First-principles data

Calculations on the band of the O-H stretch of OH bonded to Ga (mixed with the O-H stretch of OH bonded to In and Zr; one mode per cell) at the reacting site after the step O-ZrCl3* + H2O → O-ZrCl2(OH)* + HCl (earlier: ZrCl4 binds at O-H and loses Cl as HCl) on amorphous InGaZnO4 with 6.9 OH/nm² (lateral cell size 1.2 nm²) with r2SCAN+rVV10 (remark: not checked against measurements; one small patch, and a learned potential made the glass; other bonds also changed, which the equation doesn't show; the product may have lower forms) yield an infrared intensity (per cell, field normal to the surface) of 10 km/mol. Calculations on the band of the Hf-N stretch of N bonded to two C and Hf (mixed with the rock of CH3 bonded to C; the higher in wavenumber of 2 such; one mode per cell) at the reacting site before the step O-H* + (O)2Hf(NEtMe)2* → (O)3Hf(NEtMe)* + HNEtMe (earlier: Hf(NEtMe)4 binds at O-H and loses NEtMe as HNEtMe, then the grafted group loses NEtMe as HNEtMe to another O-H) on amorphous SiO2 with 4.1 OH/nm² (lateral cell size 1.5 nm²) with GGA-PBEsol (remark: not checked against measurements; one small patch, and a learned potential made the glass) yield an infrared intensity (per cell, field normal to the surface) of 0.3 km/mol. Calculations on the band of the torsion of OH bonded to Hf (mixed with the motion of the slab's own bonds; one mode per cell) at the reacting site before the step O-H* + SiH3(NSi2H6) → O-SiH3* + disilazane on hydroxylated (-111) face of monoclinic-phase HfO2 with singly coordinated OH at 2.3 nm⁻² and bridging OH at 2.3 nm⁻² (lateral cell size 1.3 nm²) with GGA-PBEsol (remark: not checked against measurements; less sure, as it couples to atoms that were held) yield an infrared intensity (per cell, field normal to the surface) of 29 km/mol. Calculations on the band of the Si-Cl stretch of Cl bonded to Si (one mode per cell) at the reacting site before the step Cl* + H* → HCl(g) (with both atoms from the first of two neighbouring top atoms that aren't dimerised (SiH-Cl and GeH-H); each site atom also has an outer H) on otherwise hydrogen-saturated 2×1 silicon (001) surface (lateral cell size 2.4 nm²) with GGA-PBEsol (remark: not checked against measurements) yield an infrared intensity (per cell, field normal to the surface) of 21 km/mol. Calculations on the band of the C-H stretch of CH2 bonded to C and two Ru (the higher in wavenumber of 2 such; one mode per cell) at the reacting site after the step ZnEt2 → ZnEt* + Et* on ruthenium(0001) carrying a quarter monolayer of oxygen in hcp hollows, (2×2) (lateral cell size 1.0 nm²) with r2SCAN+rVV10 (remark: not checked against measurements; the product may have lower forms) yield an infrared intensity (per cell, field normal to the surface) of 1.0 km/mol. Calculations on the band of the bend of SiH bonded to three Mo (the higher in wavenumber of 2 such; one mode per cell) at the reacting site before the step SiH3* → SiH2* + H* (earlier: SiH4 dissociates at its bond to H) on bare Mo(110) surface (lateral cell size 1.1 nm²) with r2SCAN+rVV10 (remark: not checked against measurements) yield an infrared intensity (per cell, field normal to the surface) of 0.0 km/mol. Calculations on the band of the bend of NH bonded to two Si (the higher in wavenumber of 2 such; 2 modes per cell) at the reacting site before the step N-H* + MoF6 → N-MoF5* + HF on β-phase Si3N4 (0001) surface with areal densities of 6.0 NH2/nm² and 6.0 NH/nm² (lateral cell size 1.5 nm²) with rev-vdW-DF2 (remark: not checked against measurements; other bonds also changed, which the equation doesn't show) yield an infrared intensity (per cell, field normal to the surface) of 25 km/mol. Calculations on the band of the antisymmetric C-H stretch of CH2 bonded to C and Zn (mixed with the antisymmetric C-H stretch of CH3 bonded to C; one mode per cell) at the reacting site before the step ZnEt* → Zn* + Et* (earlier: ZnEt2 dissociates at its bond to Et) on bare Ir(111) surface (lateral cell size 1.0 nm²) with r2SCAN+rVV10 (remark: not checked against measurements; noisy force constants) yield an infrared intensity (per cell, field normal to the surface) of 0.1 km/mol.